Calculated properties

formula  space group  system  functional  result
Cr2AsBr2I  Pmm2, no. 25  on the lattice of Cr2PBr2I  rev-vdW-DF2  average DOS within approximately ±0.2 eV of the Fermi level 0.362 states/eV per atom; spin polarization ratio near the Fermi energy 91.30 %; largest on-site spin moment 3.129 Bohr magnetons
MnCdSe$_2$  No. 6  under biaxial strain of +3% in the (100) plane  AM05  total magnetic moment per atom 0.0 μ_B/atom
AlIn$_3$N$_4$  No. 6  under biaxial strain of +1.5% in the (001) plane  LAK  conduction-band effective mass 0.13 mₑ
Ta$_2$PdS$_4$Se$_2$  -  two-dimensional crystal  DFT (r2SCAN)  average DOS within approximately ±0.2 eV of the Fermi level 0.126 states/eV per atom
TaTiO$_4$  No. 65  at the lattice parameters of YTaO$_4$  WC  total magnetic moment per atom 0.2 μ_B/atom
B$_2$AsSb  No. 115  under biaxial strain of +1% in the (001) plane  DFT-LDA  wavenumber of the lowest-lying optical phonon at the Brillouin zone centre (negative if imaginary) 155.5 cm-1
Pb$_2$SSe  -  two-dimensional crystal, strained +1% along both in-plane axes  hybrid DFT (HSE06)  theoretical minimum direct band gap 1.878 eV
PbCsClI$_2$  No. 47  external pressure of 4 GPa  WC  theoretical minimum direct band gap 2.308 eV
AlGaMnO$_4$  No. 74  -  DFT (r2SCAN)  theoretical gap between occupied and unoccupied bands at the sampled k-points (may overestimate the band gap, reported as 0 below 0.1 eV) 0.65 eV
NiCeSi$_2$  No. 63  under biaxial strain of -1% in the (001) plane  DFT (PBE)  volume 17 Å³ per atom
NbTaO$_5$  No. 12  external pressure of 6 GPa  HSE06@PBE  theoretical minimum direct band gap 4.056 eV
Bi$_2$In$_2$Au  No. 107  -  DFT (r2SCAN)  average DOS within approximately ±0.2 eV of the Fermi level 0.506 states/eV per atom